First-principles data

DFT-HSE06 run on triclinic PdS2Cl6 [P-1] finished: theoretical smallest direct gap = 2.874 eV
DFT-r2SCAN run on TiSSe, nanosheet, uniaxial ΔL/L0 = +4% along the in-plane direction orthogonal to a shortest lattice vector (remark: without LO-TO splitting) finished: highest-frequency Γ mode without LO–TO splitting = 356 cm-1
PBEsol+DMFT run on monoclinic CuSnS3 [P21/m] finished: long-time d-shell moment in the paramagnet (maximum over sites) = 0.051 μ_B, largest instantaneous d-electron local moment = 0.504 μ_B, mass enhancement m*/m = 1.033
DFT-PBEsol run on Ba2BiTaO6 [C2/m] (remark: doubtful) finished: hole effective mass (harmonic mean over directions) = 0.418 m0
HISS run on orthorhombic Nb3V2W3 [Immm] finished: volume per atom = 15.9 Å³/atom
DFT-HSE06 run on rhombohedral Mn2Cr3GaS8 [R-3m] (remark: not the ground state; doubtful) finished: theoretical VBM–CBM gap = 1.23 eV
HISS run on monoclinic Mg4Pd6SnPb [C2/m] finished: volume per atom = 16.7 Å³/atom
rev-vdW-DF2 run on orthorhombic AgF2 [Immm] finished: mean density of states in a window of roughly ±0.2 eV centred on EF = 0.586 states/eV per atom, ⟨vF⟩ = 1.926 10⁵ m/s
r²SCAN+D3(BJ) run on hexagonal HgI [P63mc], pressurized to 0.5 GPa (remark: doubtful) finished: mean density of states in a window of roughly ±0.2 eV centred on EF = 0.391 states/eV per atom, ⟨vF⟩ = 3.538 10⁵ m/s
DFT-PBEsol run on Pd4Co4Si3Ge [Pm] finished: formation energy = -0.44 eV/atom
PET-MAD-S 1.6 (machine-learned potential) run on Mg3AlB8 [P6/mmm] finished: wavenumber of the lowest-lying optical phonon at the Brillouin zone centre (negative if imaginary) = 117.9 cm-1
DFT-PBEsol run on cubic U3Sb4 [I-43d] finished: net magnetization = 0.85 Bohr magnetons per atom; vs expt.: saturation moment per atom 0.686 μB (Th3P4 type)
DFT-r2SCAN run on monoclinic Ir2Sn2SeS [Pc], biaxially strained by -2.4% in the (010) plane finished: hole effective mass (harmonic mean over directions) = 0.369 m0, energy relative to the unstrained structure = 20.93 meV atom⁻¹, mean in-plane stress σ∥ (positive = tensile) = -7.372 GPa
HSEsol run on W3MoS7Te [P3m1] finished: theoretical VBM–CBM gap = 0.74 eV
HSE06+D3 run on HfClI3 [P63mc] finished: unit-cell parameter a = 8.952 Å, cell parameter along the c axis = 7.102 Å, density = 4.007 g/cm^3, average nearest-neighbor distance = 2.508 Å
PBE0 run on GeSi5 [C222], +1.5% biaxial strain in the (001) plane finished: theoretical smallest direct gap = 1.606 eV